Simulation summary

With r²SCAN+rVV10, we obtain for a Rh-on-Ni substitution (Rh<sub>Ni</sub>) in fluorite-type NiSi<sub>2</sub> (1 in 8) an average DOS within approximately ±0.4 eV of the Fermi level of 0.245 states/eV per atom.
Calculations on a neutral Nb vacancy (V<sub>Nb</sub>) (site 4 of 4) in HfTaNb<sub>6</sub> [Amm2, orthorhombic] (32-atom cell) with r²SCAN+SOC yield an average DOS within approximately ±0.4 eV of the Fermi level of 1.279 states/eV per atom.
With HSE06, we obtain for a (100) thin film of CaAgCuSi<sub>2</sub> (about 8 Å thick, with Cd for the outermost Ag) an average DOS within approximately ±0.2 eV of the Fermi level of 0.262 states/eV per atom.
With r2SCAN, we obtain for a neutral Mg-on-Ge antisite defect (Mg<sub>Ge</sub>) in antifluorite Mg<sub>2</sub>Ge [Fm-3m, cubic] (24-atom cell) an average outward displacement of the defect's nearest neighbors of 0.070 Å and a largest displacement magnitude among host-lattice atoms of 0.070 Å.
Calculations on a (110) thin film of FePd<sub>2</sub>Zn (about 8 Å thick, with In for the outermost Zn) with PBEsol yield a mean distance to the closest neighbouring atom of 2.573 Å, a vertical distance between the top and bottom atoms of 6.846 Å and a nearest-neighbour distance from a substitution site to the rest of the slab of 2.728 Å.
With PBEsol, we obtain for a Pb-on-Ga substitution (Pb<sub>Ga</sub>) (4-fold site) in In<sub>4</sub>Ga<sub>2</sub>N<sub>5</sub>As [P1, triclinic] (1 in 4) an average DOS within approximately ±0.4 eV of the Fermi level of 0.075 states/eV per atom.
Calculations on the neutral H interstitial (H<sub>i</sub>) in Ba<sub>2</sub>CoSi<sub>2</sub>O<sub>7</sub> [C2/c, monoclinic] (24-atom cell, from the pure elements) with r2SCAN yield a formation energy of 1.71 eV.
With PBEsol+SOC, we obtain for Ba<sub>2</sub>PoMnO<sub>6</sub> [Fm-3m, cubic] (remark: not the ground state) a largest local spin magnetic moment μ<sub>spin</sub> of 2.760 μ_B and a maximum absolute local orbital moment of 0.032 μ_B.